Compound & Space group & Method & Remark & Energy of mixing from AuAl and AgAl in the P4/nmm structure [meV/atom] \\
\hline
Al2AuAg & P4mm & optB88-vdW & doubtful: it includes the strain energy of another functional's geometry & 12.09 \\